Calculated properties

PBEsol on r2SCAN geometries run on HfN (space group Fm-3m), dissolved Sb, rich limits set by the pure elements or spontaneous vacancies, ignoring other compounds (remark: the same calculation in r2SCAN missed its lab check) finished: equilibrium activation energy of diffusion by Hf vacancies, from its most stable site (Hf-rich) = 6.48 eV, equilibrium activation energy of diffusion by N vacancies, from its most stable site (Hf-rich) = 2.96 eV, equilibrium activation energy of diffusion by Hf vacancies, from its most stable site (N-rich) = 4.55 eV, equilibrium activation energy of diffusion by N vacancies, from its most stable site (N-rich) = 8.62 eV